Simulation summary

Within LAK, GeCSi6 in Cmm2, No. 35 (remark: doubtful: it includes the strain energy of another functional's geometry) is found to have an enthalpy of formation of 0.29 eV/atom.

Hf2VS4Se2 in Cm, No. 8 was studied in r²SCAN+D3(BJ), where its magnetic moment per atom equals 0.12 μB/atom.